- BiGaO3 [P21/c]: HSE06 lattice constant a 7.267 Å, lattice constant b 5.218 Å, lattice constant c 8.822 Å
- KNaNb2O6 [Pm, monoclinic]: r2SCAN lattice constant a 4.049 Å, lattice constant b 3.941 Å, lattice constant c 7.980 Å